CaAgCuSi2, thin film exposing the (100) face, thickness ~8 Å, Zn replacing the outermost Ag atoms by DFT (PBEsol) => average nearest-neighbor distance 2.508 angstrom, distance between the outermost atomic planes 6.436 angstrom, nearest-neighbour distance from a substitution site to the rest of the slab 2.389 angstrom
orthorhombic MgZn2S2Te (Imm2), (100)-oriented surface, film 10.0 angstroms in thickness by HSE06 hybrid DFT => average nearest-neighbor distance 2.390 angstrom, extent of the slab's atomic coordinates along the surface normal 8.930 angstrom, shortest interatomic distance 2.300 angstrom
orthorhombic MgLa3Al (Cmcm), (001)-oriented surface, film 8.2 angstroms in thickness by r2SCAN meta-GGA => average nearest-neighbor distance 3.264 angstrom, extent of the slab's atomic coordinates along the surface normal 5.975 angstrom, shortest interatomic distance 3.147 angstrom
Ba4Au3, thin film exposing the (10-11) face, thickness ~9 Å, Sr replacing the outermost Ba atoms by DFT (PBEsol) => average nearest-neighbor distance 3.155 angstrom, distance between the outermost atomic planes 7.987 angstrom, nearest-neighbour distance from a substitution site to the rest of the slab 3.051 angstrom
monoclinic Rh3Ni2CuAl6 (C2/m), (001)-oriented surface, film 18.7 angstroms in thickness by r2SCAN meta-GGA => average nearest-neighbor distance 2.510 angstrom, extent of the slab's atomic coordinates along the surface normal 16.83 angstrom, shortest interatomic distance 2.430 angstrom
rhombohedral V2CoNiSi2 (R-3m), (11-20)-oriented surface, film 7.6 angstroms in thickness by r2SCAN meta-GGA => average nearest-neighbor distance 2.273 angstrom, extent of the slab's atomic coordinates along the surface normal 5.886 angstrom, shortest interatomic distance 2.237 angstrom
tetragonal Y4AgZn (P4/mmm), (110)-oriented surface, film 12.5 angstroms in thickness by r2SCAN meta-GGA => average nearest-neighbor distance 3.026 angstrom, extent of the slab's atomic coordinates along the surface normal 9.945 angstrom, shortest interatomic distance 3.006 angstrom
monoclinic Pt2NiCu3 (C2/m), (100)-oriented surface, film 7.8 angstroms in thickness by r2SCAN meta-GGA => average nearest-neighbor distance 2.519 angstrom, extent of the slab's atomic coordinates along the surface normal 6.385 angstrom, shortest interatomic distance 2.497 angstrom